{"formula": "silicon containing 1×10¹⁷ gallium atoms per cubic centimeter at a strain of +0.6%", "xc": "VASP (PBEsol)", "remark": "the next with an even envelope", "energy separation to the next level [meV]": 30.0}
{"formula": "GaP with 3×10¹⁵ cm⁻³ Mg at +0.6% strain", "xc": "effective-mass theory with HSE06 parameters and dopant level", "remark": "the next with an even envelope", "energy separation to the next level [meV]": 32.6}
{"formula": "GaP (dopant: Zn, doping level: 1×10¹³/cm³, strain: +0.45%)", "xc": "VASP (r2SCAN)", "remark": "the next with an even envelope", "energy separation to the next level [meV]": 26.0}
{"formula": "Si with 1×10¹⁶ cm⁻³ B at +0.35% strain", "xc": "VASP (PBEsol)", "remark": "the next with an even envelope", "energy separation to the next level [meV]": 23.6}